With r²SCAN, we obtain for WCo2Al in P4/mmm a lowest optical phonon at the zone centre (negative if imaginary) of 154.2 cm⁻¹.

Calculations on B5AlN5P in P3m1, trigonal with MACE-MPA-0 (machine-learned potential) yield a lowest optical phonon at the zone centre (negative if imaginary) of 136.9 cm⁻¹.

Calculations on Ba2InNbO6 (barium indium niobate) in Fm-3m, cubic with PBEsol yield a lowest optical phonon at the zone centre (negative if imaginary) of -38.71 cm⁻¹, a mean electronic relative permittivity of 4.926, a long-wavelength refractive index (mean over directions) of 2.219 and a birefringence (extraordinary less ordinary index) of 0.000.

With MACE-MPA-0 (machine-learned potential), we obtain for ordered Si1.5Ge1.5P4 in Pm, monoclinic a lowest optical phonon at the zone centre (negative if imaginary) of -127.8 cm⁻¹.

With PET-OMat-S (machine-learned potential), we obtain for Ti4ScHf3Si8 in Pm, monoclinic a lowest optical phonon at the zone centre (negative if imaginary) of 95.82 cm⁻¹.

Calculations on TiO2 in P42/nmc with PBEsol yield a lowest optical phonon at the zone centre (negative if imaginary) of -102.0 cm⁻¹.

Calculations on GaCoNb2S2 in Pm, monoclinic with PET-OMat-S (machine-learned potential) yield a lowest optical phonon at the zone centre (negative if imaginary) of 111.0 cm⁻¹.

With rigid-ion Morse (force field), we obtain for ordered Mg0.25Zn0.75O in Pmm2, orthorhombic a lowest optical phonon at the zone centre (negative if imaginary) of 97.31 cm⁻¹.